Computed values

We ran r2SCAN on an interstitial N atom (N$_\text{i}$) in luzonite Ga$_{0.75}$Al$_{0.25}$As [P$\bar{4}$3m] (an ordered alloy) and found that its nitrogen Bader net charge at a total defect charge of 0 is -1.76 e and its nitrogen Bader net charge at a total defect charge of -1 is -1.74 e.